First-principles data

We ran PET-OMAD-S (machine-learned potential) on monoclinic Sc2S3 (scandium(III) sulfide) (space group C2/c) (remark: without LO-TO splitting) and found that its highest optical phonon frequency at Γ is 354 cm-1.
We ran PET-OMAD-S (machine-learned potential) on famatinite-type In0.75Ga0.25As (space group I-42m) and found that its bulk modulus K is 55 GPa.
We ran r2SCAN+SOC on tetragonal AlRhNi2 (space group P4/mmm) (at the lattice parameters of Pt2RhAl) and found that its density of states N(E) averaged over approximately E_F ± 0.2 eV is 0.870 states/eV per atom, its maximum local spin moment is 0.665 μ_B and its largest magnitude of the atomic orbital moment μ_L is 0.048 μ_B.
When tetragonal LiTi3 (space group P4/mmm) is calculated with MACE-MPA-0 (machine-learned potential), the lowest ω_opt(Γ) (< 0 if imaginary) is 121.2 cm-1.